DFT results

- Co3Rh3WTi (P-4m2), neutral W-on-Rh antisite defect (W_Rh) (next to 4 Co, 4 Rh and 4 Ti), 32-atom host supercell: WC near-Fermi-level density of states (DOS, window half-width ≈ 0.4 eV) 0.901 states/eV per atom
- WV2 (Fd-3m), Fe atom occupying a W lattice site (Fe_W), 12.5% Fe substitution: DFT-PBEsol near-Fermi-level density of states (DOS, window half-width ≈ 0.4 eV) 0.749 states/eV per atom, spin polarisation near the Fermi level 16.06 %, M_tot per cell 3.284 Bohr magnetons, highest spin moment of any atom 2.459 Bohr magnetons
- AuYCaGe (F-43m), Si atom occupying a Ge lattice site (Si_Ge), 1 out of 8: HISS near-Fermi-level density of states (DOS, window half-width ≈ 0.4 eV) 0.250 states/eV per atom
- ReW3SSe7 (P1): HSE06+D3(BJ) (remark: doubtful: the cell's symmetry or starting geometry may have kept it from a lower structure) near-Fermi-level density of states (DOS, window half-width ≈ 0.4 eV) 0.161 states/eV per atom
- ZnSbN (Cm), In atom occupying a Zn lattice site (In_Zn) (site 2 of 2), 1 out of 10: DFT (LDA) (remark: doubtful: the average over energy may be far from the value at the Fermi level itself, and can even change the other way) near-Fermi-level density of states (DOS, window half-width ≈ 0.4 eV) 0.169 states/eV per atom
- TiNb3 (P4/mmm), Sc substituting for Nb (next to 4 Nb and 4 Ti), 16.7% Sc: rVV10 near-Fermi-level density of states (DOS, window half-width ≈ 0.4 eV) 1.543 states/eV per atom
- Al7Ni4Pt3 (P4/mmm), Ga atom occupying an Al lattice site (Ga_Al) (site 4 of 4), 3.57% Ga substitution: BLYP near-Fermi-level density of states (DOS, window half-width ≈ 0.4 eV) 0.390 states/eV per atom
- six-layer hexagonal RuBaO3: MS0 near-Fermi-level density of states (DOS, window half-width ≈ 0.4 eV) 0.622 states/eV per atom
- VNb4ZrN6 (R3): r2SCAN+SOC near-Fermi-level density of states (DOS, window half-width ≈ 0.4 eV) 0.313 states/eV per atom
- RuTa15 (Pm-3m), neutral missing Ta atom (v_Ta) (site 3 of 4), 32-atom host supercell: DFT-HSE06 near-Fermi-level density of states (DOS, window half-width ≈ 0.4 eV) 0.912 states/eV per atom
- InPdCa2 (P4/mmm), neutral missing Ca atom (v_Ca), 32-atom host supercell: vdW-DF3-opt2 near-Fermi-level density of states (DOS, window half-width ≈ 0.4 eV) 0.498 states/eV per atom
- Ti2MgO4 (I41/amd): HSEsol near-Fermi-level density of states (DOS, window half-width ≈ 0.4 eV) 0.310 states/eV per atom
- MgHfNi4 (F-43m), neutral Hf-on-Mg antisite, 24-atom cell: N12 near-Fermi-level density of states (DOS, window half-width ≈ 0.4 eV) 0.740 states/eV per atom
- Sn7Cu2Sr3 (P2/m), neutral missing Cu atom (v_Cu), 24-atom host supercell: DFT-r2SCAN near-Fermi-level density of states (DOS, window half-width ≈ 0.4 eV) 0.404 states/eV per atom
- ScY4Se4 (I4/m), Lu atom occupying an Y lattice site (Lu_Y), 1 out of 16: DFT-HSE06 near-Fermi-level density of states (DOS, window half-width ≈ 0.4 eV) 0.535 states/eV per atom
- Al3Ni2Pt (P4/mmm): LDA (VWN) near-Fermi-level density of states (DOS, window half-width ≈ 0.4 eV) 0.398 states/eV per atom
- NiB (Cmcm): PBEsol+U near-Fermi-level density of states (DOS, window half-width ≈ 0.4 eV) 0.263 states/eV per atom
- ZnNi6Ti (P4/mmm): DFT-r2SCAN near-Fermi-level density of states (DOS, window half-width ≈ 0.4 eV) 0.621 states/eV per atom, spin polarisation near the Fermi level -52.31 %, highest spin moment of any atom 0.297 Bohr magnetons
- Sn2In6AgAu7 (Pmm2), Bi atom occupying a Sn lattice site (Bi_Sn) (next to 2 Ag and 5 Au), 1 out of 4: r2SCAN+SOC near-Fermi-level density of states (DOS, window half-width ≈ 0.4 eV) 0.317 states/eV per atom
- Al3Pd4Ti (R-3m): DFT-r2SCAN near-Fermi-level density of states (DOS, window half-width ≈ 0.4 eV) 0.487 states/eV per atom
- Zn2ZrSc (P4/mmm): HISS near-Fermi-level density of states (DOS, window half-width ≈ 0.4 eV) 0.513 states/eV per atom
- WSi (P4/nmm): r2SCAN+SOC near-Fermi-level density of states (DOS, window half-width ≈ 0.4 eV) 0.255 states/eV per atom
- Ta2NbWS8 (Pmm2), neutral W-on-Ta antisite (site 1 of 2), 24-atom cell: HSE06+D3(BJ) near-Fermi-level density of states (DOS, window half-width ≈ 0.4 eV) 0.357 states/eV per atom
- CoMoTiHf (F-43m), Ru atom occupying a Co lattice site (Ru_Co), 1 out of 8: HISS near-Fermi-level density of states (DOS, window half-width ≈ 0.4 eV) 0.467 states/eV per atom
- SnPtBaGe2 (I4mm): DFT-PBEsol near-Fermi-level density of states (DOS, window half-width ≈ 0.4 eV) 0.355 states/eV per atom
- Ag4PdSr (P-6m2), neutral Ag-on-Pd antisite defect (Ag_Pd), 36-atom host supercell: DFT-PBEsol near-Fermi-level density of states (DOS, window half-width ≈ 0.4 eV) 0.325 states/eV per atom
- Zn2IrMgO6 (R3), neutral missing Ir atom (v_Ir), 40-atom host supercell: rev-vdW-DF2 near-Fermi-level density of states (DOS, window half-width ≈ 0.4 eV) 0.478 states/eV per atom
- D019 Co3Mo, Sb atom occupying a Mo lattice site (Sb_Mo), 1 out of 6: DFT-r2SCAN near-Fermi-level density of states (DOS, window half-width ≈ 0.4 eV) 0.764 states/eV per atom, spin polarisation near the Fermi level -13.61 %, M_tot per cell 10.56 Bohr magnetons, highest spin moment of any atom 0.821 Bohr magnetons
- BiPtSe (P213), W atom occupying a Bi lattice site (W_Bi), 1 out of 8: r2SCAN-L near-Fermi-level density of states (DOS, window half-width ≈ 0.4 eV) 0.435 states/eV per atom
- In6ZrMg (P4/mmm): DFT (LDA) near-Fermi-level density of states (DOS, window half-width ≈ 0.4 eV) 0.479 states/eV per atom
- Al4Mo (Cm), Pt atom occupying an Al lattice site (Pt_Al) (site 4 of 7), 1 out of 24: vdW-DF2 (remark: doubtful: this method may have relaxed the cell to another structure than the given one) near-Fermi-level density of states (DOS, window half-width ≈ 0.4 eV) 0.331 states/eV per atom
- Pd2NiSi4 (C2/m): DFT (LDA) near-Fermi-level density of states (DOS, window half-width ≈ 0.4 eV) 0.319 states/eV per atom